Computed values

formula	symmetry	case	functional	result	lab value
cubic Ni3Al (trinickel aluminide)	Fm-3m	-	EAM (force field)	softest optical mode frequency at q = 0 (negative if unstable) 184.7 cm^-1	-
orthorhombic Au3 F2 S1	Immm	uniaxial strain ∥ [100]: +2.4%	HSE06+D3(BJ)	softest optical mode frequency at q = 0 (negative if unstable) -105.0 cm^-1	-
tetragonal Ag3 Pd1 Zr4	P4/mmm	-	DFT-PBEsol	softest optical mode frequency at q = 0 (negative if unstable) 53.66 cm^-1; phonon-induced electrical resistivity parallel to the basal plane at 300 K 22.52 μΩ-cm; c-axis electron-phonon resistivity at 300 K 37.72 μΩ-cm; total EPC strength λ 0.742; 300 K electron mean free path 3.469 nm	-
B2 CoAl	Pm-3m	+2% biaxial strain in the (111) plane	DFT-HSE06	softest optical mode frequency at q = 0 (negative if unstable) 307.9 cm^-1	-
tetragonal ordered ZnSe0.8Te0.2	I-4m2	-2% biaxial strain parallel to (100)	DFT-HSE06	softest optical mode frequency at q = 0 (negative if unstable) 47.41 cm^-1	-
orthorhombic Cu1 Ir2 Sc3	Cmmm	-	DFT-PBEsol	softest optical mode frequency at q = 0 (negative if unstable) 48.73 cm^-1; total EPC strength λ 0.304; 300 K electron mean free path 9.813 nm	-
hexagonal Mg1 N2 W1	P6_3mc	-	DFT-PBEsol	softest optical mode frequency at q = 0 (negative if unstable) -67.07 cm^-1	-
monoclinic Au1 Cd1 I3	C2/m	-	HSE06+D3(BJ)	softest optical mode frequency at q = 0 (negative if unstable) 14.76 cm^-1	-
trigonal Ga2 Mg1 Pt2 Sc1	P-3m1	-	DFT-PBEsol	softest optical mode frequency at q = 0 (negative if unstable) 24.90 cm^-1	-
L12 Ni3Ge	Pm-3m	uniaxial strain ∥ [111]: +1.6%	DFT-HSE06	softest optical mode frequency at q = 0 (negative if unstable) 146.2 cm^-1	-
BeHg3Te4	P-4m2	-	PET-MAD-S 1.6 (machine-learned potential)	softest optical mode frequency at q = 0 (negative if unstable) 18.16 cm^-1	-
trigonal Ca2 Mg1 O3	P-3m1	-	N12	softest optical mode frequency at q = 0 (negative if unstable) 158.1 cm^-1; average electronic part of the relative permittivity 3.581; static refractive index n(0) averaged over directions 1.893; optical birefringence (extraordinary minus ordinary) -0.003	-
α-vanadium pentoxide	Pmmn	+1.5% biaxial strain parallel to (100)	DFT-r2SCAN	softest optical mode frequency at q = 0 (negative if unstable) 69.19 cm^-1; average electronic part of the relative permittivity 4.905; static refractive index n(0) averaged over directions 2.215	unstrained V2O5 (Pmmn): electronic permittivity 4, refractive index 2.42
tetragonal ordered Ba0.25Sr0.75S	P4/mmm	-	DFT-r2SCAN	softest optical mode frequency at q = 0 (negative if unstable) 54.60 cm^-1; orientation-averaged phonon thermal conductivity at 300 K 5.949 W/mK; κL (⊥ c, 300 K) 6.608 W/mK; c-axis κ_lat at 300 K 4.631 W/mK; average lattice thermal conductivity of the isotopically pure crystal at 300 K 5.979 W/mK	-
tetragonal Ag1 Al2 As1 Te2	I-4m2	-	PET-MAD-S 1.6 (machine-learned potential)	softest optical mode frequency at q = 0 (negative if unstable) 39.80 cm^-1; orientation-averaged phonon thermal conductivity at 300 K 3.114 W/mK; κL (⊥ c, 300 K) 3.840 W/mK; average lattice thermal conductivity of the isotopically pure crystal at 300 K 3.144 W/mK	-
trigonal B1 Ga1 P2	P3m1	-1.5% biaxial strain parallel to (0001)	DFT-PBEsol	softest optical mode frequency at q = 0 (negative if unstable) 66.30 cm^-1	-